Ti2GaB6 [R-3m] by PET-OMat-S (machine-learned potential) → formation enthalpy -0.47 eV per atom